crystal & symmetry & functional & result \\
\hline
LiAgAl$_2$Se$_4$ & I-4 & DFT (r2SCAN) & lattice thermal conductivity along a at 300 K by the Boltzmann equation in r2SCAN 2.48 W/(m K); lattice thermal conductivity along b at 300 K by the Boltzmann equation in r2SCAN 2.48 W/(m K); lattice thermal conductivity along c at 300 K by the Boltzmann equation in r2SCAN 2.27 W/(m K); free path beyond which half of the heat is carried at 300 K by the Boltzmann equation in r2SCAN 73.4 nm; mean lattice thermal conductivity with one isotope of each element at 300 K by the Boltzmann equation in r2SCAN 2.43 W/(m K); share of the heat-carrying phonons' scattering that is by four-phonon collisions at 300 K by the Boltzmann equation in r2SCAN 23.5 % \\
YZr & Pbcm & DFT (r2SCAN) & energy of formation 0.06 eV/atom \\